Calculations on ZrFePd (Imma) with SCAN yield a density of states N(E) averaged over approximately E_F ± 0.2 eV of 0.854 states/eV per atom, a degree of spin polarisation around E_F of -34.17 % and a largest atomic spin magnetic moment of 2.816 Bohr magnetons. Calculations on CoAgCu3 (No. 44) (-1.5% strain applied along the [010] axis) with MACE-MPA-0 (machine-learned potential) yield a strain-induced change in total energy of 0.394 meV atom⁻¹ and a uniaxial tensile stress (negative in compression) of -0.606 GPa. Calculations on Sc4In3N7 (C2/m) with GGA-PBE yield a CBM effective mass of 0.91 m₀. With GGA-PBEsol, we obtain for CdHg2Te3 (No. 156) (remark: without LO-TO splitting) a top zone-centre optical mode of 147 cm^-1. Calculations on Ta5W2C7 (No. 166) (-2% strain applied along the [1-100] axis) with GGA-PBE yield a volume of 10.9 Å³ per atom. Calculations on CoNi3B2 (Fmm2) (-3% uniaxial strain along [001]) with GGA-PBE yield a longest Co–neighbour distance in the first coordination sphere of 2.720 Å and an average transverse strain of 0.931 %. Calculations on ordered Mg0.5Zn0.5O (No. 31) ((001) biaxial strain, ε_∥ = +1.6%, ε_⊥ = 0) with rigid-ion Morse (force field) yield a strain-induced change in total energy of 5.747 meV atom⁻¹ and an average in-plane normal stress (+ tensile, − compressive) of 4.678 GPa. Calculations on AgPd6AuSn4 (No. 12) ((001) biaxial strain, ε = +1%) with PET-OMAD-S (machine-learned potential) yield a volume of 16.9 Å³ per atom.